Simulation summary

Cu$_{2}$TiTe$_{3}$ [#11] | HSE06+D3(BJ) (remark: doubtful: the gap is so narrow that the bands may be inverted) | m$_{h}$* (harmonic average over directions) 0.222 m₀